atomic H adsorbed on amorphous SiO2 with 4.1 F per nm², coverage 0.69 per nm² by r2SCAN+rVV10 (remark: distant slab atoms move, so it may depend on the cell's size; one small patch, and a learned potential made the glass; the surface is metastable, as it has a lower form; a bond of the surface opens) -> E_def(surface) 6.43 eV, interaction energy of adsorbate and substrate frozen in their adsorbed geometries -6.68 eV, dispersion component of the adsorption energy from the nonlocal correlation functional -0.01 eV, ΔZPE of adsorption 0.30 eV, maximum harmonic frequency of the adsorbate 3728 cm⁻¹
a-InGaZnO4 at a low density of 4.75 g/cm³, O atom (neighbours In at 2.14 Å (which has 5 O), Zn at 2.16 Å (4 O), In at 2.23 Å (5 O), In at 2.28 Å (5 O); 2.33 Å from the defect) at interstitial H (charge 0; as H on metal; nearest metals Zn at 1.7 Å, In at 2.6 Å, In at 2.8 Å, In at 3.0 Å and Ga at 3.2 Å) by HSE06 on r2SCAN geometries (remark: a learned potential made the glass; the structure isn't a minimum in HSE06; this form is never the stable one in HSE06) -> spin-up minus spin-down s-electron count in the atomic PAW sphere 0.004 electrons, p contribution to the atom's net spin in its projector augmented-wave (PAW) sphere 0.074 electrons
Mo(110), with half a layer of O in threefold hollows (2×1), C atom (bonded to O and Ru, and to 2 Mo of the surface) of intact adsorbed tricarbonyl(2,3-dimethylbutadiene)ruthenium, coverage 0.89 per nm² by PBEsol ΔSCF on r2SCAN+rVV10 geometries (remark: not checked against measurements; at best metastable, as a reacted form is lower) -> C 1s CLS with the bare-surface work function added, vs. gaseous Ru(dmbd)(CO)3 (C site bonded to O and Ru) -2.92 eV